Calculated properties

crystal	symmetry	system	functional	remark	result
ScTaGa$_{2}$	Pmm2, orthorhombic	-	r2SCAN	-	density of states within about 0.2 eV of the Fermi energy 0.631 states/eV per atom; mean Fermi speed 3.404 10⁵ m/s
Cd4SnSe4Te	R3m	-	r2SCAN	-	density of states within about 0.2 eV of the Fermi energy 0.130 states/eV per atom
MoSiC$_{2}$	P6$_{3}$mc, hexagonal	(0001) plane strained biaxially by -1%	PBE	-	density of states within about 0.2 eV of the Fermi energy 0.377 states/eV per atom; strain energy 3.544 meV atom⁻¹; mean in-plane stress σ$_{∥}$ (positive = tensile) -4.655 GPa
V$_{2}$Ir$_{3}$Cu$_{3}$	P-4m2, tetragonal	at a pressure of 20 GPa	WC	-	density of states within about 0.2 eV of the Fermi energy 0.928 states/eV per atom
BaSrNb$_{2}$O$_{6}$	P4/mmm, tetragonal	at a pressure of 20 GPa	PBEsol	-	density of states within about 0.2 eV of the Fermi energy 0.221 states/eV per atom
IrCo$_{2}$Ni	P-6m2, hexagonal	-	PBE	-	density of states within about 0.2 eV of the Fermi energy 1.156 states/eV per atom; mean Fermi speed 2.875 10⁵ m/s; degree of spin polarisation around E$_{F}$ -31.35 %; highest spin moment of any atom 1.737 μB
YCo$_{2}$Si$_{2}$	I4/mmm, tetragonal	-	PBE	-	density of states within about 0.2 eV of the Fermi energy 0.540 states/eV per atom
C49 zirconium disilicide	-	+1% equibiaxial strain in (001), other strain components zero	vdW-DF2	-	density of states within about 0.2 eV of the Fermi energy 0.298 states/eV per atom; strain energy 2.550 meV atom⁻¹; mean in-plane stress σ$_{∥}$ (positive = tensile) 2.166 GPa
AlNbAs$_{2}$I$_{2}$	P2/m, monoclinic	-	r2SCAN+rVV10	-	density of states within about 0.2 eV of the Fermi energy 0.538 states/eV per atom
HfZrSe$_{3}$Te	P3m1, trigonal	(0001) plane strained biaxially by -1%	optB88-vdW	-	density of states within about 0.2 eV of the Fermi energy 0.185 states/eV per atom
B19 WIr	-	shear strain of +1.12% between the [001] and [010] directions	r2SCAN	-	density of states within about 0.2 eV of the Fermi energy 0.593 states/eV per atom; mean Fermi speed 5.953 10⁵ m/s; strain energy 0.961 meV atom⁻¹; τ$_{shear}$ 1.837 GPa
Sc$_{3}$GaSi	Pm-3m, cubic	-	rev-vdW-DF2	doubtful	density of states within about 0.2 eV of the Fermi energy 0.626 states/eV per atom